Computed values

BaCu2HfS4 (#23), -2.4% [100] uniaxial strain by GGA-PBEsol → volume 23 Å³ per atom